hybrid DFT (HSE06) predicts that Ag4C2S3O3 (Pm) (remark: doubtful: it includes the strain energy of another functional's geometry) has an E_mix (ref. Ag2CO3 and Ag2CS3, both P21/m) of -31.82 meV atom⁻¹.
DFT (LDA) gives Al2AuPt3Y2 (P3m1, #156) (cell parameters taken from Y2Pt3NiAl2) a DOS within ~0.2 eV of E_F of 0.503 states/eV per atom.
DFT (LDA) predicts that RbLiSe (P4/nmm) has a volume of 24 Å³ per atom.
MACE-MPA-0 (machine-learned potential) predicts that Ir2MoTi3 (Cmmm, #65) (+1% biaxial strain parallel to (001)) has a lowest zone-center optical phonon frequency (negative if imaginary) of 82.75 cm⁻¹.
GFN1-xTB (tight binding) gives Al4GaP2As3 (I-4m2, #119) (+1.5% uniaxial strain parallel to [110]) a strain energy E_s of 0.891 meV atom⁻¹ and a σ (uniaxial, tension positive) of 0.893 GPa.
DFT (r2SCAN) predicts that Zn2P (Fm-3m, #225) has a DOS within ~0.2 eV of E_F of 0.516 states/eV per atom, an average v_F of 7.626 10⁵ m/s, a direction-averaged Drude plasma frequency of 7.302 eV and a direction-averaged ρλ of 7.830 10⁻¹⁶ Ω m².
SCAN+rVV10 predicts that La4S4TeSe (C2/m) has a volume of 34 Å³ per atom.
DFT (PBEsol) predicts that Cu2Ti3AgPt4 (Pmmm, #47) (remark: doubtful: the cell and its end members may not have kept one structure) has an E_mix (ref. Pt4AgCu5 and Pt4AgTi5, both Pmmm) of -98.28 meV atom⁻¹.
PET-OMat-S (machine-learned potential) gives NiWTi2 (Fm-3m, #225) a volume of 15 Å³ per atom.
DFT (PBEsol) predicts that AgCo2Y (P4/mmm, #123) has a ρ_calc of 8.547 g/cm3, an average nearest-neighbor distance of 2.754 angstrom, a lattice constant a of 4.040 angstrom, a c of 3.745 angstrom and an Y-site bond length averaged over the 12 nearest neighbours of 2.789 angstrom.
r²SCAN+rVV10 predicts that NiSe6I2 (P-1, #2) has an electron effective mass m* of 0.67 m_e.
hybrid DFT (HSE06) gives MgBaO2 (P3_121, #152) a calculated lowest direct bandgap of 4.819 eV.
DFT (PBEsol) predicts that AlZn3ScO6 (R3m, #160) (remark: without LO-TO splitting) has a highest Γ-point phonon frequency of 685 cm⁻¹.
DFT (r2SCAN) predicts that HgZnCuBTe4 (I-4, #82) has a harmonic mean of the directional hole effective masses of 0.169 m_e.
DFT (r2SCAN) gives SrCuTeF (P4/nmm) (-2.4% uniaxial strain along [100]) (remark: without LO-TO splitting) a highest Γ-point phonon frequency of 285 cm⁻¹.
hybrid DFT (HSE06) gives TiAgCuSn (F-43m) a calculated band gap E_g of 0.0 eV.
PET-OMAD-S (machine-learned potential) predicts that IrNbTi2 (Ama2, #40) has a lowest zone-center optical phonon frequency (negative if imaginary) of 115.0 cm⁻¹.
OFR2 predicts that W3Hf2Ta (P4/mmm, #123) (cell parameters taken from TaNb2W3) has a DOS within ~0.2 eV of E_F of 1.211 states/eV per atom.
DFT (PBEsol) gives FeCaSrBaO5 (Imm2, #44) (remark: doubtful) a VRH shear modulus G of 62.38 GPa, an E_Hill of 159.3 GPa, an ω_max(Γ) of the simulation cell of 574.8 cm⁻¹, an E_mix (ref. BaSr2FeO5 and BaCa2FeO5, both Immm) of 8.722 meV atom⁻¹, a ν_H of 0.277 and a v_L (polycrystal) of 6.077 km/s.
evGW0@r²SCAN predicts that AlInPAs (Pmm2, #25) (-1.5% uniaxial strain parallel to [001]) has a calculated lowest direct bandgap of 1.751 eV.
r²SCAN+D3(BJ) gives ZnCd2BeTe4 (R3m, #160) an electron effective mass m* of 0.13 m_e.
EAM (force field) predicts that NiWTa2 (P4/mmm, #123) has an elastic stiffness coefficient c44 of 95.70 GPa, a ν_H of 0.319, a v_L (polycrystal) of 4.136 km/s, an aggregate shear-wave velocity V_S of 2.132 km/s and a Debye characteristic temperature from elastic data of 285.1 K.
rMS-RPBEl predicts that TiTa2B4 (Immm) has a DOS within ~0.2 eV of E_F of 0.177 states/eV per atom.
PBEsol+U predicts that PdBaO3 (P6_3mc, #186) has an ε(0) of 15.